Task: estimate the HSE06 on r2SCAN geometries result for an In atom (bonded to 5 O at 2.04 to 2.35 Å) in amorphous ternary oxide containing indium and gallium in a mole ratio of 3 to 1 (defect-free quenched configuration #3) (remark: such values missed their lab check, which had only other elements; a learned potential made the glass; the sign means little, as η is near 1).
Answer: quadrupole coupling C_Q of ¹¹⁵In -278 MHz

Task: estimate the LAK on r2SCAN geometries result for an In atom (neighbours O at 2.14, 2.20, 2.23 and 2.39 Å; nearest metal Zn at 3.21 Å; 1.85 Å from the defect) with the most spin in its sphere at an O vacancy (charge +1; the missing O was bonded to 1 In, 1 Ga and 1 Zn; nearest metals In at 1.9 Å, Zn at 2.3 Å, Ga at 2.6 Å, In at 3.0 Å and In at 3.2 Å) in amorphous phase of In-Ga-Zn-O with 2:3:1 cation stoichiometry (remark: not checked against measurements; a learned potential made the glass; the isotropic part lacks core polarization; this form is never the stable one in HSE06).
Answer: isotropic ¹¹⁵In hyperfine coupling 6915 MHz, principal ¹¹⁵In hyperfine value (smallest in size) 6813 MHz, principal ¹¹⁵In hyperfine value (middle in size) 6814 MHz and principal ¹¹⁵In hyperfine value (largest in size) 7119 MHz

Task: estimate the r2SCAN+rVV10 result for Ir(111), with a quarter layer of O in fcc hollows (2×2), after adsorbing 3.9 Cl per nm² (A = 1.02 nm² per surface cell) (remark: from a provisional projection).
Answer: mean ICOHP of the intact back bonds to Ir before the modification (surface Ir bonded to 1 Cl of the added atoms) -1.48 eV and mean ICOHP of the intact back bonds to Ir after the modification (surface Ir bonded to 1 Cl of the added atoms) -1.42 eV

Q: What does r2SCAN+rVV10 give for polar orthorhombic ZrO$_2$ whose cation sites are 6.25% La and 3.12% Ti, with 1.56% of the O sites vacant to compensate (0 GPa, Zr$_{29}$La$_2$TiO$_{63}$ quasirandom supercell, single configuration, single domain, 1-axis on the long axis, 3-axis on the polarization vector as defined from cubic fluorite) (remark: not checked against measurements)?
A: The piezoelectric constant e33 is -1.86 C/m², the piezoelectric constant e31 is -1.91 C/m², the piezoelectric constant e32 is -2.09 C/m², the piezoelectric constant e15 is -0.33 C/m² and the piezoelectric constant e24 is 0.70 C/m².

Task: estimate the harmonic transition-state theory on RPBE//rev-vdW-DF2 result for the decomposition of surface-bound CH$_2$CHC to surface-bound CHCHC and hydrogen adatom on Rh(111).
Answer: log10 of the forward rate constant in s⁻¹ (200 °C) 7.0, log10 of the forward rate constant in s⁻¹ (300 °C) 8.1, log10 of the forward rate constant in s⁻¹ (400 °C) 8.9 and log10 of the backward rate constant in s⁻¹ (300 °C, per site at unit coverages) 8.4

Task: estimate the ωB97M-V//ωB97X-D3(BJ) result for the gas-phase ion-pair formation e⁻ + HfCl2(OEt) → HfCl2⁻ + OEt⁺ (rearranged) + e⁻ (remark: not checked against measurements).
Answer: thermochemical threshold energy at 0 K 10.10 eV

Task: estimate the r2SCAN-D4//rev-vdW-DF2 result for solid Ag(C10H10F7O2)(PEt3) (C10H10F7O2 has SMILES CC(C)(C)C(=O)C=C([O-])C(F)(F)C(F)(F)C(F)(F)F) (molecular crystal, space group Pbcn, 8 formula units per primitive cell) (remark: the same calculation in rev-vdW-DF2 missed its lab check on differences between like compounds; melting and decomposition are ignored; this method overstates metal-organics' vapor pressures, on average over tenfold; a very soft mode may overstate the entropy and pressure).
Answer: log10 of the vapor pressure in Pa (25 °C) -3.8, log10 of the vapor pressure in Pa (100 °C) 0.8, log10 of the vapor pressure in Pa (150 °C) 3.0, log10 of the vapor pressure in Pa (200 °C) 4.6 and sublimation temperature at a vapor pressure of 1 Torr 402 K

Q: What does rev-vdW-DF2 on r2SCAN+rVV10 geometries give for one H2 molecule in amorphous-phase Si$_3$N$_4$ (deepest energy well in a single cell, centered 2.46 Å from the closest atom of the undisturbed matrix, with a closest contact of 2.21 Å between H and N) (remark: not checked against measurements; a learned potential made the glass; for the intact gas, which may also react with the glass)?
A: The solution energy (from the free gas, negative if bound) is 0.21 eV.